Computed values

r²SCAN predicts that a PtNi₂(031) slab (#71) has a surface formation energy of 1.87 J/m2.
r²SCAN+rVV10 gives an Al₂In₄CdAs₄Se₄(001) slab (#119) a surface formation energy of 0.79 J/m2.
GGA-PBEsol predicts that a Sn₂GeTa₄O₁₃(010) slab (#1) has a surface formation energy of 0.91 J/m2.
r²SCAN predicts that a MgZrB₂O₆(011̄2) slab (#148) has a surface formation energy of 0.91 J/m2.
r²SCAN gives an IrMgBa₂O₆(331) slab (#225) a surface formation energy of 1.23 J/m2.
r²SCAN gives an AuKO₂(100) slab (#47) a surface formation energy of 0.29 J/m2.
r²SCAN gives a WTi₃(210) slab (#225) a surface formation energy of 2.15 J/m2.
r²SCAN+rVV10 gives the (105) surface of K3CuO2F2 (Immm) a surface formation energy of 0.46 J/m2.
r²SCAN gives a CuPt₂Ba(101̄7) slab (#166) a surface formation energy of 0.96 J/m2.
r²SCAN+rVV10 gives a NF₃(111) slab (#203) a surface formation energy of 0.03 J/m2.
r²SCAN gives a TlO(0001) slab (#166) a surface formation energy of 0.11 J/m2.
r²SCAN predicts that the (10-14) surface of HfZrC2 (R-3m) has a surface formation energy of 1.78 J/m2.
r²SCAN predicts that an Au₂BeSiTe₄(102) slab (#82) has a surface formation energy of 0.26 J/m2.
r²SCAN+rVV10 predicts that the (23-50) surface of TlMo3Te3 (P63/m) has a surface formation energy of 0.32 J/m2.
r²SCAN+U predicts that a Ta₄Cu₂O₁₁(201̄) slab (#9) (remark: perhaps lowered by a distortion) has a surface formation energy of 1.04 J/m2.
r²SCAN+rVV10 gives an As₃Se₂(011̄5) slab (#166) (remark: perhaps lowered by a distortion) a surface formation energy of 0.23 J/m2.
r²SCAN gives an InRh₂Y(210) slab (#225) a surface formation energy of 1.57 J/m2.
r²SCAN predicts that the (100) surface of V3MoN4 (P-4m2) has a surface formation energy of 1.36 J/m2.
r²SCAN predicts that the (010) surface of NaGa3(N3)N3 (Pmn21) has a surface formation energy of 0.15 J/m2.
r²SCAN gives a SnPt₂Sc₂Te(100) slab (#122) a surface formation energy of 1.23 J/m2.
r²SCAN+rVV10 predicts that a Sn₂Cs₂Te₅(111̄) slab (#15) has a surface formation energy of 0.21 J/m2.
r²SCAN predicts that the (111) surface of Mg5In2Ga (I4/mcm) (remark: perhaps lowered by a distortion) has a surface formation energy of 0.63 J/m2.
r²SCAN+rVV10 predicts that an AlTe(0001) slab (#160) has a surface formation energy of 0.12 J/m2.
r²SCAN gives the (10-14) surface of Pt3B2 (R-3c) a surface formation energy of 1.54 J/m2.